Calculated properties

Calculations on a regular Si-O bond near the interface of SiO2 on the polar faces of GaN (1.3 Å into the amorphous SiO2 from interface 1, the Ga face, (0001), of GaN against SiO2, total charge 0, reaction: Si-O + HF → Si-F + H-O) with r²SCAN (remark: one path at one site in one model; only H's modes are counted, with one too many at the saddle; not checked against measurements) yield a ZPE(TS) − ZPE(initial state), H isotope of -0.045 eV, a ZPE correction to the forward barrier (D) of -0.032 eV, a ZPE(transition state) − ZPE(final state) for hydrogen of -0.078 eV, a ΔZPE of the reverse barrier with deuterium of -0.055 eV, a zero-point energy correction to the reaction energy, with hydrogen of 0.033 eV and a reaction-energy shift from zero-point motion for ²H of 0.023 eV.
With PBE0-D3(BJ)//ωB97X-D3(BJ), we obtain for the gas-phase dissociative ionization e⁻ + TiCl3(OiPr) → TiCl3⁺ + OiPr + 2 e⁻ (remark: not checked against measurements) a thermochemical threshold at 0 K of 13.00 eV.
With r²SCAN, we obtain for migration of the Si interstitial in titanium (Ti) [P63/mmc] (remark: not checked against measurements) a transition-state solution energy of Si, highest saddle, vs. elemental bulk Si of 1.08 eV.
With RPBE//rev-vdW-DF2, we obtain for the reaction Rh(CH3C(O)CHC(CH2)O)(C2H4)2* → Rh(C2H4)2* + CH3C(O)CHC(CH2)O* on Rh(111) a forward activation barrier from the adsorbed reactant of 0.31 eV.
With transition-state theory on r2SCAN+rVV10 (no better than guessing on published processes), we obtain for the initial uptake of tetrakis(dimethylamido)hafnium after the inhibitor butylphosphonic acid (100 Pa; a layer with a one-molecule gap in each cell wherever it stays) on Cu2O(100) at a bridging OH coverage of 5.6 nm⁻² (a proxy for the native oxide on Cu) versus amorphous HfO2 at a surface OH coverage of 6.7 nm⁻² (precursor pressure at the surface 10 Pa) (remark: this method missed its lab check on sticking probabilities; first steps on ideal surfaces, not a film's selectivity; one patch of a glass that a learned potential made; this approach missed its lab check on selectivity; uptake on HfO2 may be too high; uptake on oxidised Cu is rough) a log10 of the uptake rate ratio, surface-oxidized Cu versus HfO2, 150 °C of -31.1 and a log10 of the uptake rate ratio, surface-oxidized Cu versus HfO2, 250 °C of -26.1.
Calculations on an O atom (neighbours Zn at 1.93 Å (which has 4 O), Zn at 2.03 Å (4 O), Zn at 2.05 Å (4 O), In at 2.22 Å (6 O)) in In-Zn-O in the amorphous phase (In:Zn at. ratio 2:1) (quenched, defect-free, sample ID 1) with r2SCAN ΔSCF (remark: not checked against measurements; a learned potential made the glass) yield an O 1s binding energy relative to the average for oxygen in the defect-free film of 0.03 eV.
With ωB97M-V//ωB97X-D3(BJ), we obtain for gaseous SnI (name: tin monoiodide) a cation relaxation energy (E_relaxed − E_neutral geometry) of -0.03 eV and an anion relaxation energy (E_relaxed − E_neutral geometry) of -0.18 eV.
Calculations on a polar tetragonal (P4mm) PbTiO3(001) slab between the (001) faces of two short-circuited platinum electrodes (17 cation planes thick, ending in PbO, fcc Pt strained to fit the film, single domain, with Ba in place of all the outermost cations at its top interface) with TASK on r2SCAN+rVV10 geometries (remark: not checked against measurements; carriers spilled into the film in r2SCAN+rVV10, so barriers and fields reflect a pinned band edge, not the interface; an interface reacted; such voltages were far off in lab checks, mostly with the wrong sign) yield a built-in potential at zero displacement field (top minus bottom electron barrier) of -0.45 V.
Calculations on a shorted metal-ferroelectric-metal structure of Pca2_1 Hf0.5Zr0.5O2(001) with Mo(110) as top and bottom electrodes (8 cation planes thick, ordered alloy, bcc Mo strained to fit the film, abrupt single-domain model, polarization counted from cubic fluorite, with 1/2 O removed for each outermost cation at its top interface, polarized toward the top interface) with r2SCAN+rVV10 (remark: not checked against measurements; includes any change in the interface's reconstruction) yield an uncorrected oxygen removal energy at the stoichiometric interface with respect to O2 at 0 K of 4.81 eV per O removed.
With PBE0-D3(BJ)//ωB97X-D3(BJ), we obtain for the post-reaction complex for the gas-phase silyl transfer Co(CH2CHCH2)(CO)3 + SiH4 → Co(SiH3)(CO)3 + CH3CHCH2 (calculated as a singlet) (remark: not checked against measurements) a relative enthalpy at 298 K (vs. separated reactants) of -74.0 kJ mol⁻¹.
With r2SCAN + Landauer transport, we obtain for interstitial O at the (9 -5 -4 -3)/(-3 8 -5 -7) asymmetric grain boundary (77°) of hcp Ru (MLIP stability rank 3/116 (rank 1 most stable), solute coverage 1.09 atoms/nm²) (remark: this method missed its lab check on pure metals' clean boundaries) an additional specific resistance due to the solute of 0.056 fΩ m², a resistance-area product of 0.760 fΩ m², an electron reflection coefficient R (mean), (9 -5 -4 -3) side incidence of 53.0 %, an electron reflection coefficient R (mean), (-3 8 -5 -7) side incidence of 56.5 % and an areal Landauer conductance of 0.7206 ×10¹⁵ S/m².
With r2SCAN+rVV10, we obtain for Pb adatom on a free-standing 1H-MoS2 monolayer with a V_S2 column vacancy (top and bottom S of the same column missing) (at the top of the penetration barrier) a perpendicular distance from the mid-plane of the sheet of 0.75 Å, a q_Bader(Pb) of 0.11 e, a m_Hirshfeld(Pb) of 0.00 μ_B, a total spin moment M_tot of 0 μ_B, a d_min(Pb–Mo) of 2.59 Å and an energy penalty for distorting the sheet of 4.92 eV.
Calculations on the reaction [C4H10O3P]H* + Hf(NMe2)4 → [C4H10O3P]Hf(NMe2)3* + HNMe2 (Hf(NMe2)4 = tetrakis(dimethylamido)hafnium) at a full inhibitor layer of butylphosphonic acid (bound by BuPO3H2 → PC4H10O3* + ½ H2; 5.4 per nm²), less one molecule per cell, on bare W(110) (1.48 nm² cell) with r2SCAN+rVV10 (remark: the reference layer relaxed to a lower form) yield a Bader charge of the reacting O atom at the transition state of -1.55 e, a Bader charge of the reacting H atom at the transition state of 0.47 e, a Bader charge of the reacting Hf atom at the transition state of 2.41 e and a Bader charge of the reacting N atom at the transition state of -1.20 e.
Calculations on monoclinic (P21/c) HfO2 with Mg on 3.12% of the cation sites and compensating vacancies on 1.56% of the O sites (clamped to the polar phase's (001) plane at +1% biaxial strain, in its own lowest orientation, one quasi-random Hf31MgO63 cell) with r2SCAN+rVV10 (remark: not checked against measurements) yield a shortest pseudocubic lattice parameter of 5.065 Å, an intermediate pseudocubic lattice parameter of 5.212 Å and a length of the longest pseudocubic cell edge of 5.275 Å.
With TASK on r2SCAN geometries, we obtain for heavily boron-doped 3C-SiC (F-43m, doping concentration 3.0×10²¹ cm⁻³, 6.25% C-site substitution) (neutral dopants on a regular lattice, r2SCAN cell of the dopant-free crystal, SOC off) (remark: not checked against measurements) an E_VBM − EF of the pure host at equal hole concentration with a homogeneous compensating background charge of 0.273 eV.
Calculations on the second intermediate in the aqueous cleavage of the Si-O bond of Si(CH3)(OH)2-OSiH3 (a cluster model of a low-k organosilicate) by HF with acetic acid (3 further explicit waters, etchant at 1 mol/L, its parts already together, associative path; at this point: adduct) with B3LYP-D4/C-PCM yield a Si–O distance to the leaving group of 1.656 Å, a length of the new Si-F bond of 1.693 Å and an angle θ between the newly formed bond and the bond to the leaving group (LG) of 95 °.
With r2SCAN+rVV10, we obtain for substitutional Y on the Hf site with a paired O vacancy at the 180° domain boundary on the (100) plane in polar Pca2₁ HfO2 (same sign of tetragonal distortion in both domains, no polar-layer offset, defect of charge +1 at fractional coordinates (0, 0, 0) and (0.25, -0.25, 0.25) of the paraelectric parent, 3-coordinated oxygen site, wall area 51 Å² per defect) (remark: not checked against measurements; the defect changes its form as the wall passes; uncorrected for its images' field, which can attract the wall) an absolute difference in defect energy between the two domains of 0.146 eV.
Calculations on atomic N adsorbed on bare α-quartz SiO2(0001), closed by siloxane bridges (0.70 adsorbates per nm²) with RPBE-D3//r2SCAN+rVV10 (remark: not checked against measurements; at best metastable, as a reacted form is lower in r2SCAN+rVV10) yield an adsorbate binding energy Eb (more negative = stronger binding) of -0.08 eV and an adsorption energy using one-half the total energy of free N2 as the zero of 4.98 eV.
Calculations on the gas-phase reaction Zn(NEt2)2 + HF → ZnF(NEt2) + HNEt2 with CCSD(T)//PBE0-D3(BJ) (remark: not checked against measurements) yield a molar enthalpy of reaction, Δ_rH_m, at 298 K of -35.5 kJ mol⁻¹.
With vdW-DF2, we obtain for bis(1-dimethylamino-2-methyl-2-propoxo)tin adsorbed on bare Cu(111) (coverage 0.67 per nm², intact) (remark: the same calculation in r2SCAN+rVV10 missed its lab check; partly dissociated, with a bond stretched by over 18%) an adsorbate binding energy Eb (more negative = stronger binding) of -0.96 eV.
Calculations on an ordered monolayer of the phosphonic acid C10H6F17O3P (R-PO(OH)2 → RPO3H* + H*, R = 1H,1H,2H,2H-perfluorodecyl, H* on a surface anion) on bare monoclinic HfO2(001) (3.79 molecules per nm², 1 per cell) with rev-vdW-DF2 (remark: this kind of calculation missed its lab check; includes a rearrangement of the surface) yield an adlayer thickness from the outermost atom of the uncoated surface to that of the adsorbates, disregarding hydrogen of 14.7 Å.
With ωB97M-V/SMD//B3LYP-D4, we obtain for the aqueous Si(OH)2F-H + F⁻ reaction (Si–H scission) (3 additional explicit H₂O, etchant at 1 mol L⁻¹, alternative pathway (associative) rather than the lowest found) (remark: this method missed its lab check) a largest free energy barrier at 25 °C measured from the reactants or any preceding minimum of 91.0 kJ mol⁻¹.
Calculations on Zn replacing Mo in molybdenum disilicide (MoSi2) [I4/mmm] with r2SCAN + defect scattering theory (remark: not checked against measurements; only the initial slope, as a whole at.% may add far less; may not be converged with the cell's size) yield an average residual resistivity per at.% over crystal directions, dilute limit of 150 μΩ cm per at.%, a Δρ0,a/c in the dilute limit of 210 μΩ cm per at.% and a residual resistivity increase per at.% of defects along [001], dilute limit of 29.1 μΩ cm per at.%.
With PBE0-D3(BJ)//ωB97X-D3(BJ), we obtain for the gas-phase dissociative ionization e⁻ + AlH2(NH2) → AlH(NH2) + H⁺ + 2 e⁻ (remark: not checked against measurements) a thermochemical threshold at 0 K of 17.07 eV.